DFT results

mercury selenide (HgSe) [P-3m1, trigonal], start: HSE06 / G0W0 from HSE06 with spin-orbit coupling / margin of the class by G0W0 0.20 eV / inversion energy by G0W0 (negative if inverted) 0.20 eV / lasting inversion energy by G0W0 0.20 eV